* orthorhombic ZnRu₄Ni₂Hf (Amm2): DFT (LDA) calculated bandgap 0.0 eV
* rhombohedral FeBi₂ScO₆ (R3̄), fixed TiBi₂FeO₆ cell: LDA+U magnetic moment per atom 0.5 Bohr magnetons per atom
* triclinic ordered ScSi₀.₂₅Ge₀.₇₅ (P1̄), 25% unlike-species pairs, P1̄ ordering: DFT (PBEsol) volume per atom 18 Å3/atom
* monoclinic NiCuPt₁₀ (P2/m): DFT (r2SCAN) (remark: doubtful) magnetic moment per atom 0.2 Bohr magnetons per atom